First-principles data

| Compound | Symmetry | System | Theory | Remark | Result |
|---|---|---|---|---|---|
| orthorhombic yttrium fluoride | Pnma | Ar in an interstitial position (Ar(i)) | r2SCAN with HSE06 band edges | the carriers may be the host's own; a lower state may be missing; a further charge may be stable | max. stable charge state q 0.00 e |
| gaseous Ru(Me-amd)2(SiH2Cl)Cl(CO) | - | Me-amd: N,N'-dimethylacetamidinate | ωB97X-D3(BJ) | a species has a lower, rearranged form | dipole moment 7.20 D |
| N diffusion from a deeper to a shallower site at Al/Ir-terminated IrAl(110) | - | N coverage 5.9 atoms/nm² (3 per cell), most weakly bound atom moving from its most stable subsurface site (depth ≤ 2.15 Å) to its most stable surface site, the rest staying adsorbed | r2SCAN+rVV10 on rescaled rev-vdW-DF2 geometries | not checked against measurements; the layer reconstructs the surface, and other reconstructions may be lower; a lower route may have been missed; the saddle leads to a state with another adatom moved | overall energy barrier without zero-point correction 0.89 eV |
| gaseous guan | - | name: the neutral radical of the N,N'-diisopropyl-2-dimethylamidoguanidinato ligand | G0W0@ωB97X-D3(BJ)//ωB97X-D3(BJ) | not checked against measurements | binding energy of occupied level 31 counted down from the HOMO, degenerate levels counted once 29.8 eV |
| bare (001) surface of C54-TiSi2 | - | surface Ti atom (bonded to 8 Si, and to Se of the adsorbate; level with the adsorbate-free surface's top heavy atom) beside intact adsorbed H2Se, at a coverage of 0.64/nm² | r2SCAN ΔSCF on r2SCAN+rVV10 geometries | its lab check passed, but had no case like this; the thin slab distorts; the surface is metastable, as it has a lower form; at best metastable, as a reacted form is lower | Ti 2p3/2 BE shift from the substrate signal 0.48 eV; initial-state contribution to the substrate-referenced titanium 2p3/2 binding-energy shift 0.81 eV; final-state term of ΔEB(Ti 2p3/2) relative to the substrate peak -0.33 eV |
| α-cristobalite SiO2(101) with 4.9 single silanols per nm² | - | etch step (*O)3Si(CF3) + HCl(g) → (*O)3SiCl + CHF3(g) (HCl replacing CF3), 1.63 nm² cell | HSE06-D3(BJ)//r2SCAN+rVV10 with a ωB97M-V cluster correction | r2SCAN+rVV10 missed its lab check on barriers | reaction barrier measured from the adsorbed initial state 2.94 eV |
| amorphous In-Zn-O with In:Zn = 1:2 | - | O atom (of a hydroxyl; neighbours Zn at 2.07 Å (which has 4 O), In at 2.16 Å (5 O), In at 2.20 Å (6 O); H at 0.966 Å; 0.97 Å from the defect) at interstitial H (charge +1; as a hydroxyl; nearest metals Zn at 2.5 Å, Zn at 2.6 Å, In at 2.6 Å, In at 2.6 Å and Zn at 2.8 Å), spectrum broadened by 1 eV, photon energies calibrated using the experimental ZnO peak | r2SCAN with half a core hole | not checked against measurements; a learned potential made the glass | O K-edge absorption cross section at the 1st of 2 peaks 1.12 Mb; O K-edge absorption cross section at the 2nd of 2 peaks 1.13 Mb |
| CuAu-I ordered In0.5Ga0.5As | P-4m2 | S–H defect pair (S(As)–H(i)), In and Ga in alternate (001) planes (the real alloy is mostly random), charge 0, Cs symmetry, local vibrational mode: the highest of 5, mainly a stretch of Ga-H | r2SCAN meta-GGA | - | mode kinetic energy fraction on the defect H 0.99; angle of the mode eigenvector to the crystallographic c axis at the defect's hydrogen atom 50 degrees |
| InAlP2 (P-4m2) with C on 12.5% of the Al sites (1.4×10²¹ cm⁻³) | - | ordered alloy, periodic array of neutral dopants, at the undoped r2SCAN lattice, site symmetry m | r2SCAN meta-GGA | not checked against measurements; another form is close in energy, and other methods may prefer it | ⟨Δa/a⟩ expected on full cell relaxation -0.777 %; (c − c₀)/c₀ expected on cell optimisation -0.663 %; relative change in lattice parameter perpendicular to c at zero stress -0.834 %; ratio of linear lattice strain to dopant concentration, ε/N -5.71 Å3; theoretical bandgap variation arising from impurity-induced lattice strain alone -0.046 eV |
| α-Al2O3 | R-3c | interstitial Pt, net spin 0 μB at charge +2 and 1 μB at charge +1 | r2SCAN meta-GGA | such energies were too low in their lab check | vertical PL energy, conduction band electron captured by the defect at q = +2 2.29 eV; vertical optical transition energy for electron ionization at q = +1 5.96 eV; vertical emission energy for recombination of a valence band hole with the defect in charge state +1 1.19 eV; E_opt (vertical), hole photoionization to the valence band from charge +2 4.86 eV |
| GeSe in non-crystalline form | - | reaction Ge-Se + H2O → Ge-OH + H-Se of one molecule with one Ge-Se bond, attack on the Ge of an GeSe3 unit at one 2.52 Å bond chosen for a low saddle point, leaving Se shared by 2 Ge with a bridging angle of 89° | rev-vdW-DF2 on r2SCAN+rVV10 geometries | barely checked against measurements; a learned potential made the glass; probably about 0.2 eV too low, to judge by coupled cluster on molecules; the attacked bond doesn't fully break; a higher saddle may lie on the way | saddle-point energy (isolated molecule + pristine glass taken as zero) 0.49 eV; activation barrier ΔE‡ referenced to the molecule's most stable precursor state at the bond 0.84 eV |
| molybdenum monocarbide (MoC) | P-6m2 | Cd atom occupying a Mo lattice site (CdMo), Δμi ≤ 0 and vacancy E_f ≥ 0 as the only bounds on the rich limits, no limits from other compounds | RPBE on r2SCAN geometries | not checked against measurements | solution energy of Cd under Mo-rich conditions, relative to bulk Cd 5.37 eV; solution energy of Cd under C-rich conditions, relative to bulk Cd 5.01 eV |
| ordered In0.125Al0.875N | Cm | Li atom occupying an Al lattice site (LiAl), ordered compound, not a random alloy, Wyckoff site 2a, 4 × N at d_avg = 1.91 Å | r2SCAN with HSE06 band edges + a polaron self-interaction correction | a lower state may be missing | zero-phonon line (ZPL) for electron capture at q = -1 2.58 eV; relaxation energy E_rel (electron capture, initial charge -1) 0.70 eV; mean phonon energy of the q → q − 1 electron-capture transition with q = -1 75 meV; Huang–Rhys factor S (lower bound, electron capture, q = -1) 9.3; classical energy barrier to non-radiative electron capture by the defect in charge state -1 1.27 eV; full width at half maximum of the emission band at 300 K for electron capture at charge -1 0.57 eV |
| amorphous mixed oxide of indium, gallium and zinc in the atomic proportions 3:1:1 | - | O atom (neighbours Ga at 1.90 Å (which has 4 O), Zn at 2.01 Å (4 O), In at 2.17 Å (5 O), In at 2.28 Å (6 O)), defect-free, melt-quenched sample 6 | HSE06 ΔSCF on r2SCAN geometries | not checked against measurements; a learned potential made the glass | EB(O 1s) − ⟨EB(O 1s, defect-free film)⟩ 0.47 eV |
| titanium monosilicide (TiSi) | Pnma | randomly placed Si vacancies, defect site fraction 12.0/100 overall, 24% on Si sites, spin-polarized with FM initial guess | LDA on PBEsol geometries | the lattice partly rebuilt itself on relaxing; a cell changed shape, which a film might not allow; not fully relaxed; relaxed without spin | mean absolute value of the on-site magnetic moments mi 0.00 μ_B; largest local magnetic moment magnitude 0.00 μ_B |
| Al(C2H5)2(CH3O)* → Al(C2H5)2* + CH3O* step on Al-terminated D0₂₃ ZrAl3(110) | - | - | harmonic transition-state theory on r2SCAN+rVV10//rev-vdW-DF2 | the same calculation in rev-vdW-DF2 missed its lab check on barriers; a reactant or product has no intact minimum | decadic logarithm of the forward rate coefficient in s⁻¹ at 200 °C 6.7; decadic logarithm of the forward rate coefficient in s⁻¹ at 300 °C 7.7; decadic logarithm of the forward rate coefficient in s⁻¹ at 400 °C 8.4; log10 of the reactive sticking coefficient at 300 °C 0.0 |